DFT results

compound & space group & system & method & remark & isotropic ²⁷Al hyperfine coupling a [MHz] & axial ²⁷Al hyperfine coupling b (A∥ = a + 2b) [MHz] \\
\hline
α-Al2O3 & R-3c & Fe on Al's site, charge +2, spin 3/2, about C3 symmetry, nucleus: Al with 6 O at 1.82 to 2.03 Å, 2.68 Å from the atom with the most spin & DFT-HSE06 & the isotropic part lacks core polarization & 1.75 & 1.10 \\
wurtzite AlN & - & Al self-interstitial, charge 0, spin 1/2, about Cs symmetry, nucleus: Al with 3 N at 1.89 to 1.94 Å and 1 Al at 2.30 Å, with the most spin & PBEsol on HSE06 geometries & the isotropic part lacks core polarization & 141 & 12.0 \\